Q: What does rSCAN give for Ge₃Si (P3m1, no. 156) (biaxially strained by +1.5% in the (0001) plane, cell otherwise fixed)?
A: The total energy per atom referenced to zero strain is 6.154 meV atom⁻¹ and the average in-plane normal stress (+ tensile, − compressive) is 2.895 GPa.

Q: What does PBEsol+D3(BJ) give for anhydrous calcium sulfate (F-43m, no. 216) (+1% strain applied along the [111] axis)?
A: The total energy per atom referenced to zero strain is 0.139 meV atom⁻¹ and the σ (uniaxial, tension positive) is 0.181 GPa.

Task: estimate the SevenNet-0+D3(BJ) (machine-learned potential) result for HfZrS4 (P2/m) (-1% biaxial strain in the (100) plane).
Answer: total energy per atom referenced to zero strain 2.124 meV atom⁻¹ and average in-plane normal stress (+ tensile, − compressive) -1.589 GPa

Task: estimate the r2SCAN result for W₂Nb₂As₃P₅ (Cm, no. 8) (-1% strain applied along the [010] axis).
Answer: total energy per atom referenced to zero strain 1.017 meV atom⁻¹ and σ (uniaxial, tension positive) -2.232 GPa

Task: estimate the PBEsol result for lead zirconate titanate 50/50 (I4mm, no. 107) (+2.4% [001] uniaxial strain, lateral dimensions fixed).
Answer: total energy per atom referenced to zero strain 2.137 meV atom⁻¹ and σ (uniaxial, tension positive) 2.332 GPa

Q: What does MEAM (force field) give for TiV2 (Fd-3m) (-0.75% uniaxial strain along [111])?
A: The total energy per atom referenced to zero strain is 0.462 meV atom⁻¹ and the σ (uniaxial, tension positive) is -1.318 GPa.

Task: estimate the PBEsol result for AlGaNP (Pmm2, no. 25) (biaxially strained by +2% in the (001) plane, cell otherwise fixed).
Answer: total energy per atom referenced to zero strain 9.833 meV atom⁻¹ and average in-plane normal stress (+ tensile, − compressive) 5.122 GPa

Task: estimate the PBE+D3(BJ) result for SnMgO2 (P21/m) (-1% biaxial strain in the (001) plane).
Answer: total energy per atom referenced to zero strain 0.524 meV atom⁻¹ and average in-plane normal stress (+ tensile, − compressive) -0.578 GPa